Calculated properties

formula & space group & case & functional & result \\
\hline
rhombohedral Cd$_{4}$PbS$_{3}$Se$_{2}$ & R3m, No. 160 & - & LAK & computed electronic band gap 1.33 eV \\
tetragonal Pb$_{2}$CaTe$_{3}$ & I4/mmm, No. 139 & - & LDA & atomic volume 32.2 Å3/atom \\
rhombohedral SnInPd$_{4}$Mn$_{2}$ & R-3m, No. 166 & spin-paired calculation & r²SCAN & density of states within about 0.4 eV of the Fermi energy 1.597 states/eV per atom \\
tetragonal MoZr$_{4}$N$_{4}$ & I4/m, No. 87 & +1.5% biaxial strain parallel to (001) & revTPSS & density of states within about 0.2 eV of the Fermi energy 0.277 states/eV per atom \\